According to r2SCAN, erbium trichloride (ErCl$_{3}$) (space group Cmcm) has a theoretical density of 4.65 g/cm³ and a formation energy with respect to competing phases of 27 meV atom⁻¹. When ErCl3 (monoclinic, C2/m) is measured, the density is 3.77 g/cm³ (298 K, X-ray density).
At the HSE06 level, MgAl$_{2}$Te$_{4}$ (space group I$\bar{4}$) shows a theoretical band-gap energy of 3.0 eV.
At the a learned potential, harmonic, on a structure that the potential relaxed and DFT didn't level, CsHgScF6 (space group Pmmm) shows a lowest Γ-point optical phonon frequency from a machine-learned potential (negative if imaginary) of -35 1/cm, a highest Γ-point phonon frequency without LO-TO splitting (machine-learning potential) of 569 1/cm, a minimum phonon frequency over cell-doubling q-points with a machine-learned interatomic potential (negative values denote imaginary frequencies) of -48 1/cm, an imaginary soft-mode frequency from an ML potential (most negative value, 0 if none) of -48 1/cm and a phonon ω$_{max}$ (MLIP) of 605 1/cm.
According to r2SCAN+U, NaMnO2 (space group I-42d) has a theoretical density of 3.79 g/cm³ and a formation energy with respect to competing phases of 209 meV atom⁻¹. Measurements on NaMnO2 (β, Pmmn) find a density of 4.2 g/cm³.
According to PBEsol, quasi-harmonic to first order, AlCrO$_{3}$ (space group R$\bar{3}$) has an orientationally averaged linear TEC α at room temperature (GGA-PBEsol) of 5.6 10⁻⁶/K, a PBEsol mean coefficient of linear thermal expansion (CLTE) between 300 and 1000 K of 7.5 10⁻⁶/K and a GGA-PBEsol mean Grüneisen coefficient at room temperature of 1.23.
At the HSE06 level, CsLuHfO4 (space group P21/m) shows a theoretical band-gap energy of 5.1 eV.
According to r2SCAN, Sc$_{2}$MnCo$_{4}$Al (space group R$\bar{3}$m) has a theoretical band-gap energy of 0.0 eV.
According to r2SCAN, GdIrSnH2 (space group P63/mmc) (remark: the magnetic order is undecided) has a magnetic moment per atom of 1.5 μB per atom.
According to r2SCAN, SrNi(CN)$_{2}$ (space group I4$_{1}$/amd) has a theoretical density of 3.46 g/cm³, a formation energy with respect to competing phases of 502 meV atom⁻¹ and an atomization energy per atom of 5.36 eV atom⁻¹.
At the r2SCAN level, ordered inverse spinel dilithium iron tetrachloride shows a heat of formation of -1.7 eV atom⁻¹.
According to PBEsol, TlMnO$_{2}$ (space group P$\bar{1}$) has a volume per atom of 16 A^3/atom.
At the r2SCAN+U level, Mn$_{2}$VF$_{6}$ (space group P4$_{2}$/mnm) shows a theoretical density of 3.90 g/cm³.
At the r2SCAN level, lithium ytterbium oxide (LiYbO$_{2}$) (space group I4$_{1}$/amd) shows a heat of formation of -2.9 eV atom⁻¹.
According to r2SCAN, PtCu$_{2}$Te (space group I$\bar{4}$) has a heat of formation of 0.0 eV atom⁻¹.
According to HSE06, CaHf(PO$_{4}$)$_{2}$ (space group C2/m) has a volume per atom of 13 A^3/atom.
According to r2SCAN+rVV10, Mg$_{8}$O$_{7}$(OH)$_{2}$ (space group Cm) has a heat of formation of -2.7 eV atom⁻¹.